| compound | space group | system | measured | theory | remark | theoretical Eg [eV] |
|---|---|---|---|---|---|---|
| RhAcH6 | #166 | -1% biaxial strain in the (0001) plane | - | HSE | - | 3.15 |
| Ag2SbS3 | #44 | - | - | HSEsol | doubtful: it relaxed to a cell whose proportions differ from the given one's by over 8% | 0.00 |
| Rb2H2SSe | #6 | - | - | r²SCAN | - | 3.38 |
| WFe3Si2 | P4/mmm | - | - | GGA-PBEsol | - | 0.00 |
| Pb4SrBaTe6 | #12 | - | - | HISS+SOC | doubtful: the step to a band edge, which was taken from another method's bands, may not hold here | 1.06 |
| Bi2Li2O2SSe | #99 | - | - | BEEF-vdW | - | 1.33 |
| LuHAt2 | #194 | - | - | rVV10+SOC | - | 1.56 |
| Ga4SrO7 | #15 | - | - | GGA-PBEsol | - | 2.58 |
| white tin (tin) | - | -0.8% biaxial strain in the (100) plane | unstrained Sn (I41/amd): band gap = 0 eV (a metal, no gap) | LAK | - | 0.00 |
| fluorine (F) | #14 | - | - | PBEsol0 | - | 6.40 |
| NiIr2Sc3 | #65 | - | - | HSE | - | 0.00 |
| W2Mo2Al3Pt | Cmm2 | on the lattice of W2Mo2Ir3Pt | - | HISS+SOC | - | 0.00 |